Computed values

Calculations on the Si–F complex (Si_Ga–Fᵢ) in wurtzite gallium mononitride with HSE06 hybrid DFT (remark: Si_Ga–F_i(+2) can rearrange into a lower defect) yield a metastable (2+/+) defect level above the top of the valence band of 0.37 eV and a metastable (2+/+) defect level below the bottom of the conduction band of 2.83 eV. With r2SCAN meta-GGA, we obtain for the Al–Sr complex (Al_Zr–Sr_Hf) in ordered Hf₀.₅Zr₀.₅O₂ (Pc) (modeled as an ordered alloy) (remark: the host may rearrange around Al_Zr–Sr_Hf(-1)) a metastable (−/2−) defect level above the top of the valence band of 1.10 eV. Calculations on the C–Sn complex (C_O–Sn_Hf) in monoclinic hafnium(IV) oxide (P2₁/c) with r2SCAN meta-GGA yield a metastable (−/2−) defect level above the top of the valence band of 2.30 eV. Calculations on C on O's site next to Ti on In's site in bixbyite In2O3 (Ia-3) with HSE06 hybrid DFT (remark: C_O–Ti_In(+7) has rearranged away from the named sites; the host may rearrange around C_O–Ti_In(+7); C_O–Ti_In(+7) may not be converged) yield a metastable (7+/6+) defect level above the top of the valence band of 1.68 eV and a metastable (7+/6+) defect level below the bottom of the conduction band of 0.93 eV. Calculations on a F-for-O substitution (F_O) in alpha-quartz silicon(IV) oxide with PBE0 yield a metastable (+/0) defect level above the top of the valence band of 5.85 eV and a metastable (0/−) defect level above the top of the valence band of 5.30 eV. Calculations on the Al–vacancy complex (Al_Zn–V_Te) in cubic zinc telluride with HSE06 hybrid DFT (remark: the host may rearrange around Al_Zn–v_Te(0); Al_Zn–v_Te can rearrange into a lower defect) yield a metastable (+/0) defect level above the top of the valence band of 1.60 eV and a metastable (+/0) defect level below the bottom of the conduction band of 0.63 eV. Calculations on Al on Ga's site next to interstitial O in beta-Ga2O3 (C2/m) with r2SCAN meta-GGA yield a metastable (0/−) defect level above the top of the valence band of 2.47 eV and a metastable (−/2−) defect level above the top of the valence band of 2.15 eV. Calculations on the S–Sn complex (S_As–Sn_Ga) in zinc-blende gallium monoarsenide (F-43m) with HSE06 hybrid DFT yield a metastable (2+/+) defect level above the top of the valence band of 0.91 eV, a metastable (2+/+) defect level below the bottom of the conduction band of 0.44 eV, a metastable (+/0) defect level above the top of the valence band of 0.84 eV and a metastable (+/0) defect level below the bottom of the conduction band of 0.51 eV.